DFT results

| formula | symmetry | case | functional | E_vac − E_VBM [eV] |
|---|---|---|---|---|
| Na2KSb (110) | Fm-3m, cubic | 13.6 Å film | hybrid DFT (HSE06) | 3.46 |